Formula  Symmetry  Case  Theory  Remark  Result
single-silanol-terminated (101) surface of α-cristobalite SiO2 with a hydroxyl density of 4.9 nm⁻²  -  etch step (*O)3SiF + HCl(g) + H2O(g) → (*O)2SiClF + *OH + H2O(g) (HCl breaking the Si-O back bond, with H2O as the proton's relay), 1.63 nm² supercell  HSE06-D3(BJ)//r²SCAN+rVV10 with a ωB97M-V cluster correction  r2SCAN+rVV10 missed its lab check on barriers; a better way to the gas may need less; a lower adsorbed state, with the proton already passed, may exist  overall energy barrier (largest increase from any state to a subsequent one, including desorption) 1.80 eV
rutile TiO2 with 1 Y for Ti and 1 Ta for Ti in 8 formula units  -  lowest arrangement found, stress-free, space group Cm, the ideal rutile cell's axes a ≤ b  PBEsol  not checked against measurements  cell length a 4.703 Å; unit-cell edge length b 4.703 Å; cell length c 3.026 Å; cell volume per formula unit 33.44 Å³; largest deviation of α, β or γ from 90° 2.1 °
extra Zn atom in ordinary-density amorphous SiO2 built by bond switching  -  charge q = +1, EF − E_VBM = Eg/2, mean of the per-cell minimum-energy sites  r²SCAN  not checked against measurements; the glass is a bond-switching model  formation energy with μ_Zn = E(bulk Zn) 2.14 eV; solution energy referenced to the isolated Zn atom 0.67 eV
beta-Si3N4  -  Ge_N, charge +2, spin 1/2, on the N site with 3 Si at a mean 1.73 Å, about C1 symmetry, nucleus: Ge with 1 N at 2.07 Å and 3 Si at 2.23 to 2.35 Å, part of the defect and with the most spin  HSE06  this charge is never the stable one; the isotropic part lacks core polarization  germanium-73 hyperfine tensor eigenvalue closest to zero -25.9 MHz; germanium-73 hyperfine tensor eigenvalue with the middle absolute value 54.8 MHz; principal component of A(⁷³Ge) with the largest absolute value 56.0 MHz
a-In–Ga–Zn–O with cation ratio In:Ga:Zn = 1:3:6  -  Zn atom (bonded to 4 O; 2.54 Å from the defect) at interstitial H (charge -1; as a hydroxyl; nearest metals Zn at 2.4 Å, Zn at 2.5 Å, Zn at 2.6 Å, Ga at 2.6 Å and Zn at 3.0 Å)  HSE06 on r²SCAN geometries  such values missed their lab check; a learned potential made the glass; metals trap two of the electrons, and in HSE06 such forms are almost never as stable as charge +1; includes a lasting rearrangement of the glass  ⁶⁷Zn C_Q -23.7 MHz
cyclo[C(CHCH)CHCHCHCHCH]* + O* → cyclo[C(CHC)CHCHCHCHCH]* + OH* on Ru(0001)  -  -  optB88-vdW//rev-vdW-DF2  not checked against measurements  energy of reaction with all species adsorbed separately 0.48 eV
SiC  No. 186  Si-site V at the Si-core 30° partial (Shockley type, basal plane), 4H polytype, Burgers vector 1/3⟨1-100⟩, line along ⟨11-20⟩, glide plane (0001), core structure: glide set, with its core atoms paired along the line, one defect per 12.3 Å of line  HSE06 on r²SCAN geometries  not checked against measurements  most stable charge state at the dislocation core with the Fermi level at mid-gap 0.00 e; most stable charge state in the bulk with the Fermi level at mid-gap 0.00 e; charge transition level ε(+1/0) at the dislocation core, relative to the bulk VBM 0.83 eV; charge transition level ε(0/-1) at the dislocation core, relative to the bulk VBM 1.90 eV; ε(+1/0) − E_VBM in the bulk 1.05 eV; ε(0/-1) − E_VBM in the bulk 1.96 eV
baddeleyite-type HfO2  -  Li_Hf, total spin moment of 1 μB in the 0 charge state and 0 μB in the -1 charge state  HISS  -  total mass-weighted distortion ΔQ (0/-1) 3.63 amu^½ Å; max. atomic displacement, 0/-1 0.28 Å
gaseous NHCl  -  name: chlorohydridonitrogen  binary-encounter-Bethe (BEB) theory on Hartree-Fock orbitals with an ωB97M-V threshold  not checked against measurements  electron-impact ionization rate constant (Maxwellian EEDF, Te = 2 eV) 7.6e-17 m³/s; electron-impact ionization rate constant (Maxwellian EEDF, Te = 3 eV) 7.5e-16 m³/s; electron-impact ionization rate constant (Maxwellian EEDF, Te = 5 eV) 5.6e-15 m³/s; electron-impact ionization rate constant (Maxwellian EEDF, Te = 10 eV) 3.2e-14 m³/s
HfO2 etching in water (cluster Hf(OH)3-OHf(OH)3, Hf-O bond broken by 2 HF)  -  via initial addition of the incoming ligand to the metal, 1 M etchant as a preformed complex, 3 added explicit waters  LC-ωPBE-D3(BJ)/SMD//B3LYP-D4  this method missed its lab check; includes the metal's uptake of water; the metal may hold too few waters; forms with a further bridge, which can be much lower, were left out  free energy of the pre-reaction complex with respect to the isolated reactants at 25 °C -96.3 kJ mol⁻¹; relative Gibbs energy of TS1 (Hf-F bond forming and H transfer, 25 °C, separated reactants taken as zero) -90.6 kJ mol⁻¹; free energy of intermediate 1 (bond not yet cleaved, new ligand other than water bound to the metal) at 25 °C with respect to the separated reactants -167.3 kJ mol⁻¹; ΔG‡ of TS2 measured from the separated reactants at 25 °C (Hf–F formation with 2 H transfers) -116.3 kJ mol⁻¹; ΔG(IM2) relative to isolated reactants (bond unbroken, new metal-bound group other than H₂O, T = 25 °C) -209.0 kJ mol⁻¹; G_rel of the 3rd TS (2 H transfers, T = 25 °C, separated reactants as reference) -152.3 kJ mol⁻¹
titanium-doped tetragonal-phase Hf0.5Zr0.5O2 (P42/nmc), doping level 6.25% of cation sites  -  polar-phase (001) in-plane lattice, ε∥ = 0%, this phase in its lowest-energy epitaxial orientation, single quasirandom Hf15Zr15Ti2O64 supercell  r²SCAN+rVV10  -  effective coordination number of oxygen 3.1; average bond length of O 2.113 Å
gas-phase reaction PhMe → cyclo[C(CH2)CHCHCHCHCH] + H  -  -  ωB97M-V//PBE0-D3(BJ)  -  reaction enthalpy ΔrH at T = 298 K 376.7 kJ mol⁻¹
diamond cubic Si  -  Cu_Si, charge 0, spin 1/2, about Cs symmetry, nucleus: Si with 3 Si at 2.32 to 2.39 Å and 1 Cu at 2.33 Å, 3.67 Å from the atom with the most spin  r²SCAN on HSE06 geometries  not the lowest state that a search found; not HSE06's ground state; may be spin-contaminated; sensitive to the k-mesh; rough, as it's sensitive to the k-mesh; the isotropic part lacks core polarization  isotropic hyperfine constant a(²⁹Si) 61.8 MHz; A_dip(²⁹Si) (A∥ = A_iso + 2A_dip) 12.0 MHz
pre-reactive complex for gas-phase ligand exchange between InF3 and SiH2Cl2 to form InClF2 and SiH2ClF  -  2S+1 = 1  r²SCAN-D4//ωB97X-D3(BJ)  not checked against measurements  relative enthalpy ΔH at 298 K (isolated reactants taken as zero) -60.5 kJ mol⁻¹
*SiCl3CH3 → *SiCl2CH3 + *Cl over W(110)  -  -  r²SCAN+rVV10//rev-vdW-DF2  the same calculation in rev-vdW-DF2 missed its lab check  activation energy from the adsorbed reactant 0.16 eV; apparent activation barrier, referenced to the gas-phase reactant -0.62 eV
a-In–Ga–Zn–O with cation ratio In:Ga:Zn = 1:4:1  -  O atom (bonded to 1 In and 3 Ga; 2.97 Å from the defect) at an O vacancy holding one H (charge +1; as H on metal; the missing O was bonded to 1 In and 2 Ga; nearest metals Ga at 1.9 Å, In at 2.5 Å, Ga at 2.9 Å, Ga at 2.9 Å and Ga at 3.3 Å)  LAK on r²SCAN geometries  such values missed their lab check; a learned potential made the glass; the sign means little, as η is near 1  ¹⁷O quadrupolar coupling constant C_Q 2.04 MHz